Simulation summary

S diffusion along the coincidence interface of Cu(111) with Al-terminated α-Al2O3(0001), matched at 13:4 surface cells, rotated by 13.9°, Al2O3 strained by -4.2% and -4.2%
functional: DFT-PBEsol
remark: the same calculation in r2SCAN missed its lab check; an idealized interface; metastable, as the host can rebuild around the defect; the cell's two interfaces act on each other across the thin layer
activation energy for migration of the S interstitial or interstitialcy along [1̄01]: 0.56 eV
activation energy for migration of the S interstitial or interstitialcy along [12̄1]: 0.56 eV